Simulation summary

We ran HSE on Rb3SbO2Cl4 (No. 127) and found that its theoretical direct band gap is 3.08 eV.